According to r2SCAN meta-GGA, HfTa₅Ni₆Al₆ (#8) has a density ρ of 10.50 g/cm^3, an energy above the convex hull of competing phases of 28 meV per atom, a cohesive energy of the solid of 5.81 eV per atom and a DOS at the Fermi level of 0.71 per eV per atom.
According to r2SCAN meta-GGA, ZrSi₂N₄ (#166) has a computed band gap Eg of 1.6 eV.
At the r2SCAN meta-GGA level, amorphous Ba₂Ta₂O₇ on top of 4H-SiC (remark: a learned potential made the glass) shows a density of the dielectric of 6.06 g/cm^3 and an ε_inf (insulator) of 3.25.
At the r2SCAN meta-GGA level, ZnMnO₂ (#26) shows an elastic shear modulus of 30 GPa and an E-modulus of 85 GPa.
At the r²SCAN+rVV10 level, Co₂FeAl(110)/SiO₂(100) [P4₁2₁2] shows a d_min (film–substrate) of 1.85 angstrom.
According to r2SCAN meta-GGA, In₂AsP(001) with a Ti₂AlC overlayer has an interface energy per unit area of -0.250 J m⁻².
At the r²SCAN+rVV10 level, Y₂GeO₅(201̄)/Ga₂Se₃(010) shows a work of separation W_sep of 0.876 J m⁻², a d_min (film–substrate) of 1.86 angstrom and an interface dipole barrier of -1.20 eV.
According to a dielectric-dependent hybrid+SOC, the BiGaO₃/NaSbO₃ heterojunction, (001) orientation, at the in-plane lattice constant of LaGaO₃ (remark: this method failed a lab check: barrier for electrons) has a conduction band offset of NaSbO₃ with respect to BiGaO₃ of -1.53 eV.